Simulation summary

Compound, Method, Remark, Separation work [J/m²]
Mo₂B(211) (I4/mcm) grown on BaH₂(100) (Pnma), r2SCAN+rVV10, this method failed a lab check: work of separation, 2.10